r2SCAN+rVV10 gives a 4-atom In nanocluster on the hydroxylated α-Al2O3(0001) surface carrying 15.3 bridging OH per nm² (most stable isomer lying flat on the surface) a shortest In-In distance in the cluster of 2.93 Å, a minimum distance to surface H atoms of 2.45 Å, a net atomic charge summed over the cluster, Bader method of 0.17 e, a cluster-projected net spin moment, Hirshfeld scheme of 0.0 μ_B and a cluster–support adhesion energy, E_adh (gas-phase cluster fixed in the adsorbed geometry as reference, positive for binding) of 1.80 eV. ωB97M-V without VV10//ωB97X-D3(BJ) predicts that gaseous RuO2(OH) (name: hydroxodioxoruthenium) has a net dipole moment of 1.51 D. r2SCAN+rVV10//rev-vdW-DF2 predicts that the dissociation of adsorbed TiNBr into adsorbed TiBr and adsorbed N on the N/Ti-terminated (100) surface of TiN (remark: the same calculation in rev-vdW-DF2 missed its lab check; the saddle has no imaginary mode on a rigid slab) has an activation energy from the adsorbed reactant of 3.30 eV. PBE0-D3(BJ)//ωB97X-D3(BJ) gives F atom elimination from RuF3(OH) upon gas-phase electron capture to leave the RuF2(OH)⁻ anion (remark: not checked against measurements; a ground state's spin is unsure) a thermochemical threshold at 0 K of 1.24 eV.